{"compound": "PbNb6Se16", "space_group": "Amm2, no. 38", "method": "DFT-PBEsol", "E_f [eV per atom]": -0.4}
{"compound": "C2Cl4N3P", "space_group": "Cmcm", "system": "at 0.5 GPa", "method": "r2SCAN+rVV10", "effective mass of electrons [m_0]": 3.62}
{"compound": "Cu2HgSiSSe3", "space_group": "Cm, no. 8", "method": "PBE0", "theoretical smallest valence-to-conduction band gap at the same k-point [eV]": 1.734}
{"compound": "C8H18N2O4", "space_group": "C2/m, no. 12", "system": "at 4 GPa", "method": "rVV10", "remark": "doubtful", "effective mass of electrons [m_0]": 2.03}
{"compound": "Ti5Al11", "space_group": "P4mm", "system": "+3.6% uniaxial strain along [110]", "method": "HSEsol", "theoretical VBM–CBM gap [eV]": 0.0}
{"compound": "Cu4Zn3", "space_group": "Immm, no. 71", "system": "at 5 GPa", "method": "HISS", "density of states N(E) averaged over approximately EF ± 0.2 eV [states/eV per atom]": 0.215}
{"compound": "MgRhF6", "space_group": "P3, no. 143", "method": "DFT-r2SCAN", "net spin moment [Bohr magnetons per atom]": 0.1}
{"compound": "Cr2RuPt", "space_group": "Pmmm, no. 47", "method": "SevenNet-0 (machine-learned potential)", "VRH shear modulus G [GPa]": 54.74, "Hill Young's modulus EH [GPa]": 153.0, "maximum phonon frequency at Γ (simulation cell) [cm-1]": 232.4, "Poisson's ratio from the Hill-averaged bulk and shear moduli": 0.398, "speed of sound (longitudinal, polycrystalline) [km s⁻¹]": 5.101, "S-wave velocity of the polycrystalline material [km s⁻¹]": 2.103}
{"compound": "Hf3Zr6Ti3Fe2Se4", "space_group": "P31m", "system": "at 6 GPa", "method": "rVV10", "density of states N(E) averaged over approximately EF ± 0.4 eV [states/eV per atom]": 0.797}
{"compound": "Ba2LuBiAu2Te6", "space_group": "C2/m, no. 12", "method": "DFT-PBEsol", "direction-averaged hole mass mh (harmonic mean) [m_0]": 0.352}
{"compound": "Ni9Al2Si", "space_group": "P4/mmm, no. 123", "system": "at 1.5 GPa", "method": "DFT-PBEsol", "volume per atom [Å³/atom]": 11}
{"compound": "Ni5Ag3", "space_group": "Fmmm", "method": "EAM (force field)", "volume per atom [Å³/atom]": 14}